Computed values

Crystal & Symmetry & Theory & Result \\
\hline
Ta6C5 & C2/m & MACE-MPA-0 (machine-learned potential) & polycrystalline shear modulus in the Voigt-Reuss-Hill approximation 172.3 GPa; modulus of elasticity (Hill average) 433.8 GPa; Poisson's ratio (Voigt–Reuss–Hill average) 0.259; polycrystalline longitudinal sound velocity 6.048 km/s; shear sound speed (polycrystalline) 3.450 km/s; Debye temperature from elastic constants 499.3 K \\
MoTa$_{5}$Ti$_{2}$ & I4/mmm, tetragonal & PET-OMAD-S (machine-learned potential) & polycrystalline shear modulus in the Voigt-Reuss-Hill approximation 27.09 GPa; modulus of elasticity (Hill average) 77.02 GPa; c$_{11}$ 193.3 GPa; c$_{12}$ 149.7 GPa; c$_{13}$ 146.5 GPa; c$_{33}$ 197.5 GPa \\